formula  symmetry  system  method  remark  E_f [eV]
BaSi2  P6/mmm, #191  Si_i^0 center, Ba-rich limit, 36-atom supercell  PET-OMat-S (machine-learned potential)  -  4.2
Al3As2Sb  P3m1, #156  V_Al^0 center (next to 3 As and 1 Sb), vs. pure elements, 54 atoms/cell  r²SCAN  doubtful  3.6
TiMo2TaS8  Pmm2, #25  S_Mo^0 center (site 1 of 2), vs. pure elements, 24 atoms/cell  LDA  doubtful: it includes the strain energy of another functional's geometry  3.8
NaPt2Se3  P63mc, #186  Na_Pt^0 center (6-fold site), vs. pure elements, 24 atoms/cell  revTPSS  doubtful: it includes the strain energy of another functional's geometry  1.3
alpha-rhombohedral B  -  B_i^0 center, vs. pure elements, 48 atoms/cell  r²SCAN  -  5.1
diamond-cubic Ge  Fd-3m  neutral H interstitial, 32-atom cell, from the pure elements  LDA  doubtful: it includes the strain energy of another functional's geometry  1.0
PtCuAl4  P4/mmm  neutral Pt-on-Cu antisite, 24-atom cell, from the pure elements  MACE-MPA-0 (machine-learned potential)  -  -2.0
coesite (SiO2)  C2/c, #15  V_O^0 center (site 5 of 5), O-rich limit, 24-atom supercell  SevenNet-l3i5 (machine-learned potential)  -  5.7
MgCdSSe  Pmm2, #25  S_Se^0 center (site 1 of 3), vs. pure elements, 24 atoms/cell  vdW-DF  doubtful: it includes the strain energy of another functional's geometry  -0.8
ordered SnS1.5Te0.5  P3m1, #156  V_S^0 center (site 2 of 3), vs. pure elements, 24 atoms/cell  PET-OMAD-S (machine-learned potential)  doubtful: it includes the strain energy of another functional's geometry  1.6
C14 ZrAl2  P63/mmc  neutral Al vacancy (site 1 of 2), 36-atom cell, Al-rich  r²SCAN  doubtful: the reference from which the result counts may be unsound  2.3
Ti8C5  R-3m, #166  Ti_i^0 center, C-rich limit, 26-atom supercell  r²SCAN  doubtful: it includes the strain energy of another functional's geometry  7.1